First-principles data

Within PBEsol on r2SCAN geometries, Rh dissolved in titanium silicide TiSi (space group Pnma) (rich limits from the elemental reference phases or the onset of spontaneous vacancy formation, neglecting secondary compound phases) (remark: not checked against measurements) is found to have a Q_int (equilibrium, Ti-rich, from the most stable site) of 4.62 eV and a Q_int (equilibrium, Si-rich, from the most stable site) of 4.44 eV.